At the PET-OMat-S (machine-learned potential) level, monoclinic PtNi7 (C2/m) shows a V/N of 11.5 Å^3/atom.

At the PBE level, tetragonal Tl2Te5 (I4/m) (remark: doubtful) shows an orientationally averaged electronic relative permittivity εr,∞ of 21.93 and an isotropically averaged refractive index n(λ → ∞) of 4.683.

According to PW91, a sheet of TaSnS4 has an E_vac − EF of 5.66 eV.

According to GFN1-xTB (tight binding), trigonal InAl2P2As (P3m1) (shear strain of +1.12% between the [1-100] and [11-20] directions) has an E_strain of 0.232 meV per atom and a τ of 0.310 GPa.

At the HSE06 level, a two-dimensional (2D) nanosheet of GeSb2STe3 (uniaxial strain of +0.8% parallel to the shortest primitive vector) (remark: doubtful) shows a VBM depth below vacuum of 4.60 eV.

At the MACE-MPA-0 (machine-learned potential) level, TaNb3C4 (C2/m) shows a heat of formation of -0.57 eV/atom.

According to PBEsol, orthorhombic Ga3AlN2As2 (Cmm2) (+2% isotropic strain within the (001) plane) has a V/N of 16.5 Å^3/atom.

At the PET-OMAD-S (machine-learned potential) level, tetragonal SrScB4C4 (P4/m) shows a heat of formation of -0.31 eV/atom.

At the LDA level, rhombohedral CuAlO2 (copper(I) aluminate) (R3m) shows a heat of formation of -1.93 eV/atom.

At the SevenNet-l3i5+D3(BJ) (machine-learned potential) level, monoclinic Bi5SbSe4Te5 (Cm) (-2.4% isotropic strain within the (001) plane) shows an E_strain of 6.022 meV per atom and an average in-plane stress (tensile positive) of -1.327 GPa.

At the PBE level, tetragonal perovskite lead titanium oxide (+0.8% isotropic strain within the (001) plane) (remark: doubtful: it relaxed to a cell whose proportions differ from the given one's by over 8%) shows an E_strain of 0.898 meV per atom and an average in-plane stress (tensile positive) of 1.292 GPa.

At the MACE-MPA-0+D3(BJ) (machine-learned potential) level, tetragonal MgMnTe2 (P-4m2) (uniaxially strained by -1.2% along [001]) shows a V/N of 32.1 Å^3/atom.